Computed values

aqueous Si–N cleavage of the Si(NH2)3-N(SiH3)2 cluster model of SiN_x with water as the reactant and NH3 as the promoter (1 M etchant, 3 more waters treated explicitly, associative channel) was studied in PBE0-D3(BJ)/SMD//B3LYP-D4 (remark: this method missed its lab check; the change with temperature is unreliable; ωB97M-V's Si-N barriers are far below those from measured etch rates), where its log10 of the Eyring rate per bond in s⁻¹ (80 °C, 1 mol/L of etchant) equals 2.0.
an overlayer of CO on Al-terminated Al3Ti(110) (supercell area of 1.4 nm²) was studied in rev-vdW-DF2, where its work function (0.7 per nm²) equals 4.47 eV, its mean Bader charge per adsorbate (0.7 per nm²) equals -0.76 e, its work function (2.1 per nm²) equals 4.76 eV, its mean Bader charge per adsorbate (2.1 per nm²) equals -0.75 e, its work function (4.3 per nm²) equals 5.19 eV and its mean Bader charge per adsorbate (4.3 per nm²) equals -0.75 e.
the reaction Cu(acac)2* → Cu(acac)* + acac* on Al-terminated θ-CuAl2(001) precovered with 1.6 CH3CH(CH2)CH3 per nm² (1.83 nm² cell, acac: acetylacetonate) was studied in RPBE//rev-vdW-DF2 (remark: the surface itself rearranges; counts from the reactant's rearranged layer; no saddle, as the path falls straight to the products), where its energy of the proposed path's top relative to the gas-phase reactant equals -1.54 eV.
a single Co adatom on fcc Co(100) was studied in r2SCAN+rVV10 (remark: this method missed its lab check on metal adatoms), where its adsorption energy from the free atom (negative if bound) equals -3.904 eV.